formula, system, theory, remark, "standard deviation of the whole ESR pattern from In, Ga and H hyperfine splittings [mT]", "standard deviation of the whole ESR pattern from In, Ga and H hyperfine splittings (without the nucleus that adds most) [mT]", participation ratio of the spin (as a share of a cell of about 160 atoms)
"amorphous mixed oxide of indium, gallium and zinc in the atomic proportions 1:1:2", "O vacancy holding one H (charge 0; as H on metal; the missing O was bonded to 2 Ga and 1 Zn; nearest metals Ga at 1.5 Å, Zn at 2.0 Å, In at 3.0 Å, Zn at 3.2 Å and Zn at 3.3 Å)", LAK on r2SCAN geometries, not checked against measurements; a learned potential made the glass; this form is never the stable one in HSE06, 140.3, 10.2, 0.028